According to LAK on r²SCAN geometries, SiGe (F-43m) with V on 1.56% of the Si sites (3.7×10²⁰ cm⁻³) (ordered alloy, periodic array of neutral dopants, at the undoped r2SCAN lattice, no spin-orbit coupling) (remark: not checked against measurements) has a V character of the CBM of 6.9 % and an exchange splitting of the conduction band minimum (minority minus majority spin) of 0.007 eV. According to r2SCAN meta-GGA, vanadium-doped R3m InGaZnO₄ with a dopant concentration of 1.4×10²¹ cm⁻³ (11.1% of the zinc sites) (crystalline, Ga and Zn in distinct layers, ordered neutral dopants, lattice constants fixed at pristine r2SCAN values, SOC neglected) (remark: not checked against measurements) has a V character of the CBM of 0.6 % and an exchange splitting of the conduction band minimum (minority minus majority spin) of 0.015 eV.